{"formula": "V2PdN", "sg": "R3m", "xc": "r2SCAN", "formation energy from the elements [eV atom⁻¹]": -0.8}
{"formula": "tetragonal WMoPt4", "sg": "P4/mmm", "case": "[001] axis strained uniaxially by +2.4%", "xc": "EAM (force field)", "mean atomic volume [Å3/atom]": 16}